- alpha-quartz SiO<sub>2</sub> (space group P3<sub>2</sub>21), complex formed by a sulfur-on-oxygen substitution and a native oxygen interstitial, charge -1, spin 1/2, about C1 symmetry, nucleus: O with 2 Si at 1.61 to 1.62 Å, 2.8 Å from the atom with the most spin: HSE06 (remark: this charge is never the stable one) principal ¹⁷O hyperfine value (smallest in size) -3.29 MHz, principal ¹⁷O hyperfine value (middle in size) -3.38 MHz, principal ¹⁷O hyperfine value (largest in size) -10.9 MHz, core-polarization part of the isotropic ¹⁷O hyperfine coupling 1.71 MHz